Calculated properties

Ag$_2$BeSnS$_4$ (space group I$\bar{4}$), holes in the valence band by HSE06 + spin-orbit coupling -> Seebeck coefficient at 300 K (doping 1e+18 per cm³) 636 μV/K, Seebeck coefficient at 300 K (doping 1e+19 per cm³) 441 μV/K, Seebeck coefficient at 300 K (doping 1e+20 per cm³) 264 μV/K, Seebeck coefficient at 300 K (doping 1e+21 per cm³) 122 μV/K